DFT results

Q: What does HSE06 hybrid DFT give for zinc replacing lithium in LiScTi₂O₆ in Pmc2₁ (1 out of 4)?
A: The computed widest gap near the Fermi level is 4.268 eV, the computed gap between filled and empty levels is 0.000 eV, the net spin moment of the cell is 1 μB and the largest spin moment on one atom is 0.177 μB.

Task: estimate the revPBE0 result for cesium replacing potassium (next to 6 Br) in K₅HBr₄ in I4/mmm (1 out of 15).
Answer: computed widest gap near the Fermi level 5.012 eV and computed gap between filled and empty levels 5.012 eV